Simulation summary

- bare Ru(0001), reaction [C4H9S]* + AlMe3 → Me* + [C4H9S]AlMe2* (AlMe3 = trimethylaluminium) at a full inhibitor layer of butanethiol (bound by BuSH → C4H9S* + ½ H2; 5.7 per nm²), less one molecule per cell,, 1.57 nm² cell: rev-vdW-DF2//r2SCAN+rVV10 (remark: not checked against measurements) reaction energy (from the separated reactants to the adsorbed products) -0.73 eV
- the reaction Mo(OH)Cl3* → MoOCl3* + H* on Mo(110): r2SCAN+rVV10//rev-vdW-DF2 (remark: this method puts whole depositions too far uphill) reaction energy (each species adsorbed separately) -0.93 eV